Calculated properties

Task: estimate the PET-OMat-S (machine-learned potential) result for CsKRb2Mg4P4 (space group I4mm).
Answer: Voigt–Reuss–Hill shear modulus 17.46 GPa, E$_{VRH}$ 41.48 GPa, elastic stiffness coefficient c$_{11}$ 66.06 GPa, elastic stiffness coefficient c$_{12}$ 9.01 GPa, elastic stiffness coefficient c$_{13}$ 11.94 GPa and elastic stiffness coefficient c$_{33}$ 23.11 GPa

Q: What does PET-OMAD-S (machine-learned potential) give for Pb$_6$Se$_5$Te (space group C2/m)?
A: The Voigt–Reuss–Hill shear modulus is 21.52 GPa, the E$_{VRH}$ is 55.87 GPa, the polycrystalline Poisson's ratio ν (Hill average) is 0.298, the polycrystalline longitudinal sound velocity is 2.995 km s⁻¹, the transverse sound velocity v$_t$ of the polycrystalline aggregate is 1.605 km s⁻¹ and the Debye temperature from elastic wave velocities is 173.2 K.

Task: estimate the GGA-PBEsol result for Cu2In2S3Te (space group C2).
Answer: Voigt–Reuss–Hill shear modulus 24.49 GPa, E$_{VRH}$ 65.60 GPa, polycrystalline Poisson's ratio ν (Hill average) 0.340, polycrystalline longitudinal sound velocity 4.357 km s⁻¹, transverse sound velocity v$_t$ of the polycrystalline aggregate 2.148 km s⁻¹ and Debye temperature from elastic wave velocities 253.6 K

Q: What does GGA-PBEsol give for CsPbInCl$_6$ (space group P312)?
A: The Voigt–Reuss–Hill shear modulus is 3.86 GPa, the E$_{VRH}$ is 10.53 GPa, the elastic stiffness coefficient c$_{11}$ is 23.76 GPa, the elastic stiffness coefficient c$_{12}$ is 17.07 GPa and the elastic stiffness coefficient c$_{13}$ is 9.44 GPa.

Q: What does GGA-PBEsol give for B$_2$PAs (space group I$\bar{4}$2d)?
A: The Voigt–Reuss–Hill shear modulus is 144.9 GPa, the E$_{VRH}$ is 331.6 GPa, the elastic stiffness coefficient c$_{11}$ is 310.6 GPa, the elastic stiffness coefficient c$_{12}$ is 76.63 GPa and the elastic stiffness coefficient c$_{13}$ is 78.08 GPa.

Q: What does PET-OMAD-S+D3(BJ) (machine-learned potential) give for Sc$_3$In$_3$ZrSe$_8$ (space group R$\bar{3}$m)?
A: The Voigt–Reuss–Hill shear modulus is 29.98 GPa, the E$_{VRH}$ is 72.06 GPa, the elastic stiffness coefficient c$_{11}$ is 84.78 GPa, the elastic stiffness coefficient c$_{12}$ is 18.24 GPa, the elastic stiffness coefficient c$_{13}$ is 21.68 GPa and the elastic stiffness coefficient c$_{33}$ is 70.50 GPa.

Task: estimate the PET-MAD-S 1.6 (machine-learned potential) result for NbW$_3$Ti$_2$C$_3$ (space group P3m1).
Answer: Voigt–Reuss–Hill shear modulus 93.47 GPa, E$_{VRH}$ 247.4 GPa, elastic stiffness coefficient c$_{11}$ 395.9 GPa, elastic stiffness coefficient c$_{12}$ 127.7 GPa, elastic stiffness coefficient c$_{13}$ 162.0 GPa and elastic stiffness coefficient c$_{33}$ 409.8 GPa

Q: What does PET-OMat-S (machine-learned potential) give for AgCuZnSiTeSe$_3$ (space group P1)?
A: The Voigt–Reuss–Hill shear modulus is 20.56 GPa, the E$_{VRH}$ is 54.52 GPa, the highest Γ-point phonon frequency of the simulation cell is 356.5 cm^-1, the mixing energy relative to AgCuZnSiSe$_4$ and AgCuZnSiTe$_4$ in the I$\bar{4}$ structure is 10.09 meV/atom, the polycrystalline Poisson's ratio ν (Hill average) is 0.326 and the polycrystalline longitudinal sound velocity is 3.877 km s⁻¹.

Task: estimate the MACE-MPA-0 (machine-learned potential) result for Mg$_3$AuGa$_3$Ge$_2$ (space group P$\bar{6}$2m).
Answer: Voigt–Reuss–Hill shear modulus 17.42 GPa, E$_{VRH}$ 47.49 GPa, elastic stiffness coefficient c$_{11}$ 80.01 GPa, elastic stiffness coefficient c$_{12}$ 49.54 GPa, elastic stiffness coefficient c$_{13}$ 43.76 GPa and elastic stiffness coefficient c$_{33}$ 87.31 GPa

Q: What does GGA-PBEsol give for Ca$_2$AuP (space group R3m)?
A: The Voigt–Reuss–Hill shear modulus is 19.02 GPa, the E$_{VRH}$ is 49.60 GPa, the elastic stiffness coefficient c$_{11}$ is 70.32 GPa, the elastic stiffness coefficient c$_{12}$ is 32.22 GPa and the elastic stiffness coefficient c$_{13}$ is 28.97 GPa.

Q: What does GGA-PBEsol give for ordered Ga$_{0.8}$In$_{0.2}$Sb (space group Imm2)?
A: The Voigt–Reuss–Hill shear modulus is 27.81 GPa, the E$_{VRH}$ is 70.20 GPa, the polycrystalline Poisson's ratio ν (Hill average) is 0.262, the theoretical Vickers hardness (H$_v$, empirical model) is 4.199 GPa, the polycrystalline longitudinal sound velocity is 3.922 km s⁻¹ and the transverse sound velocity v$_t$ of the polycrystalline aggregate is 2.227 km s⁻¹.

Task: estimate the MACE-MPA-0 (machine-learned potential) result for Nb2WO8 (space group Cm).
Answer: Voigt–Reuss–Hill shear modulus 61.65 GPa, E$_{VRH}$ 163.3 GPa, polycrystalline Poisson's ratio ν (Hill average) 0.324, polycrystalline longitudinal sound velocity 6.794 km s⁻¹, transverse sound velocity v$_t$ of the polycrystalline aggregate 3.464 km s⁻¹ and Debye temperature from elastic wave velocities 472.6 K

Task: estimate the EAM (force field) result for Fe2Pd3Au (space group P4/mmm).
Answer: Voigt–Reuss–Hill shear modulus 44.11 GPa, E$_{VRH}$ 121.8 GPa, elastic stiffness coefficient c$_{11}$ 256.8 GPa, elastic stiffness coefficient c$_{12}$ 123.1 GPa, elastic stiffness coefficient c$_{13}$ 159.3 GPa and elastic stiffness coefficient c$_{33}$ 169.4 GPa

Q: What does GGA-PBEsol give for AgHgBiF$_6$ (space group P3)?
A: The Voigt–Reuss–Hill shear modulus is 21.95 GPa, the E$_{VRH}$ is 61.18 GPa, the elastic stiffness coefficient c$_{11}$ is 130.5 GPa, the elastic stiffness coefficient c$_{12}$ is 83.10 GPa and the elastic stiffness coefficient c$_{13}$ is 77.97 GPa.

Q: What does PET-OMAD-S+D3(BJ) (machine-learned potential) give for BaCa3MgTe5 (space group Cm)?
A: The Voigt–Reuss–Hill shear modulus is 25.38 GPa, the E$_{VRH}$ is 63.33 GPa, the polycrystalline Poisson's ratio ν (Hill average) is 0.247, the polycrystalline longitudinal sound velocity is 3.884 km s⁻¹, the transverse sound velocity v$_t$ of the polycrystalline aggregate is 2.251 km s⁻¹ and the Debye temperature from elastic wave velocities is 238.1 K.

Task: estimate the PET-OMAD-S (machine-learned potential) result for Mg$_2$Cu$_2$SnSb (space group P$\bar{4}$m2).
Answer: Voigt–Reuss–Hill shear modulus 38.63 GPa, E$_{VRH}$ 97.75 GPa, highest Γ-point phonon frequency of the simulation cell 242.6 cm^-1, mixing energy relative to MgCuSn and MgCuSb in the F$\bar{4}$3m structure -1.470 meV/atom, polycrystalline Poisson's ratio ν (Hill average) 0.265 and polycrystalline longitudinal sound velocity 4.509 km s⁻¹